Calculated properties

[rev-vdW-DF2] conversion of Ni(CH3CH(CH3)NCHCHNC(CH3)CH3) to Ni plus CH3CH(CH3)NCHCHNC(CH3)CH3 (all adsorbed) on a Ni2Al3(10-11) slab terminated by Al atoms: Ni-N distance in the transition state (breaking bond) = 2.89 Å, magnitude of the transition state's imaginary frequency (rigid slab) = 74 cm-1, net Bader charge on the adsorbate in the transition state = -4.06 e, zero-point correction to the forward barrier = -0.03 eV